Calculated properties

Br6 Rb2 Zr1 (space group I4/m) | r2SCAN | low-frequency dielectric constant: 7.6